Simulation summary

Crystal  Symmetry  Case  Theory  Result
Ni (nickel)  No. 225  fully relaxed (111)[11-2] shear deformation  DFT-PBEsol  cell magnetic moment M_tot (1 atoms, 14% shear strain) 0.61 μ_B; cell magnetic moment M_tot (1 atoms, 15.8% shear strain) 0.61 μ_B; cell magnetic moment M_tot (1 atoms, 17.5% shear strain) 0.60 μ_B
Fe (elemental iron)  No. 229  under uniaxial tension along [111], all other stress components relaxed  DFT-PBEsol  total magnetisation of a 1-atom cell strained 0% in tension 2.1 μ_B; total magnetisation of a 1-atom cell strained 1% in tension 2.11 μ_B; total magnetisation of a 1-atom cell strained 2.5% in tension 2.12 μ_B; total magnetisation of a 1-atom cell strained 5% in tension 2.16 μ_B; total magnetisation of a 1-atom cell strained 7.5% in tension 2.2 μ_B; total magnetisation of a 1-atom cell strained 10% in tension 2.23 μ_B
AlN (aluminium nitride)  No. 186  ordered alloy with zinc at a site fraction x = 1/8 on the aluminum sublattice, wurtzite, charge-neutral Al7ZnN8 supercell, space group P3m1, uniaxial tension along [0001], other stress components relaxed  DFT-r2SCAN  total magnetisation of a 16-atom cell strained 12.5% in tension 1 μ_B; total magnetisation of a 16-atom cell strained 15% in tension 1 μ_B; total magnetisation of a 16-atom cell strained 15.6% in tension 1 μ_B; total magnetisation of a 16-atom cell strained 15.9% in tension 1 μ_B
Co (cobalt metal)  No. 194  under uniaxial compression along [0001], all other stress components relaxed  DFT-PBEsol  magnetic moment of the 2-atom cell under a compressive strain of 0% 3.14 μ_B; magnetic moment of the 2-atom cell under a compressive strain of 0.8% 3.13 μ_B; magnetic moment of the 2-atom cell under a compressive strain of 2% 3.11 μ_B; magnetic moment of the 2-atom cell under a compressive strain of 4% 3.08 μ_B; magnetic moment of the 2-atom cell under a compressive strain of 6% 3.06 μ_B; magnetic moment of the 2-atom cell under a compressive strain of 8% 3.02 μ_B